First-principles data

HSEsol run on (010)-oriented orthorhombic Cd3PbSe2Te2 surface in Amm2, 15.1 Å film finished: calculated direct gap Eg,dir = 2.148 eV